Computed values

Zinc on the platinum site (next to 3 Ge, 3 Ni, 3 Pt and 1 Si) in Ni5Pt3Ge2Si2 (P3m1, trigonal) (Zn doping level: 11.1%) was studied in PBEsol, where its unit-cell edge length a equals 3.911 angstrom, its lattice parameter c equals 11.86 angstrom, its mean dopant–neighbour distance over the 10 closest atoms equals 2.706 angstrom and its ΔV/V (per-atom volumes) equals 1.617 %.

Within LDA, Sn2ReMoS8 (P3m1, trigonal) is found to have a near-Fermi-level density of states (DOS, window half-width ≈ 0.4 eV) of 0.251 states/eV per atom.

Within PBE, the (11-20) surface of SnGeTe2 (R3m) (4.3 Å film) is found to have an electron affinity χ of 3.7 eV.

Vanadium on the titanium site in Nb2TiN3 (P21/m, monoclinic) (substitution level 1/4) was studied in r2SCAN+D3(BJ) (remark: doubtful: it includes the strain energy of another functional's geometry), where its substitutional energy equals 1.3 eV.